DFT results

CdIn4Sb4Se (space group R3m)
functional: hybrid DFT (HSE06)
theoretical smallest valence-to-conduction band separation at the same k-point: 0.24 eV
theoretical Eg^SOC: 0.00 eV

La4Zn3O9 (space group P2_1/c)
functional: DFT (r2SCAN)
bulk modulus B0: 108 GPa

(11-20)-oriented Pt2In3 surface (space group P-3m1)
functional: r²SCAN+rVV10
vacuum work function: 4.65 eV

TiMoPd6 (space group Pmm2), (021) surface
functional: DFT (r2SCAN)
surface energy per unit area: 1.96 J m⁻²

Cd3In2Se6 (space group R3)
functional: r²SCAN+rVV10
bulk modulus B0: 34 GPa

Ca3NBr3 (space group P2_1/m)
functional: DFT (r2SCAN)
mean atomic volume: 24.9 Å3/atom

(100)-oriented α-cadmium diphosphide surface
functional: the study of adsorption in HSE06+D4 (starting from r²SCAN's structures)
CO adsorption energy (HSE06+D4): -0.32 eV

PbSb2Te4 (space group R-3m)
functional: the study of doping limits (r²SCAN+rVV10, against HSE06's band edges)
n-type doping limit below the conduction band minimum: 0.38 eV
p-type doping limit above the VBM: -0.08 eV